- near-interface oxygen vacancy in a-Al2O3/a-SiO2, at a depth of 5.2 Å in amorphous Al2O3 from interface 1: r2SCAN meta-GGA (remark: one site in one model; the glass itself may hold the carrier; includes a wider rearrangement of the stack; the carrier is trapped on other atoms nearby; the same calculation in HSE06 missed its lab check) thermodynamic charge-state transition energy (0/-2) measured from the valence band top of amorphous Al2O3 4.32 eV